DFT results

Calculations on the reaction Cu(hfac)(cod)* → Cu(hfac)* + cod* on Al-terminated θ-CuAl2(001) precovered with 15.9 Al per nm² (1.83 nm² cell, cod: 1,5-cyclooctadiene, hfac: hexafluoroacetylacetonate) with rev-vdW-DF2 (remark: this method missed its lab check on clean surfaces' barriers; the saddle has no imaginary mode on a rigid slab; the surface itself rearranges) yield an E_TS − E(gas-phase reactant) of -2.36 eV.

With r²SCAN, we obtain for a Zn atom (neighbours O at 1.98, 2.00, 2.11, 2.24, 2.29 and 2.47 Å; nearest metal Zn at 2.87 Å) in a-Ga-Zn-O (cation ratio Ga:Zn = 2:1) (defect-free quenched configuration #3) (remark: not checked against measurements; a learned potential made the glass) a ΔE_B(Zn 1s, initial state) with respect to the pristine-film Zn average of 0.02 eV.